Simulation summary

With r2SCAN, we obtain for Na at the Hf position in C1 Hf1 N1 Zr1 (P3m1) (1/9 substitution) a lattice parameter along the a axis of 3.212 Å, a lattice parameter c of 5.535 Å, a ⟨dNN⟩ (dopant site, 6-fold coordination) of 2.427 Å and a ΔV/V (per-atom volumes) of 0.551 %.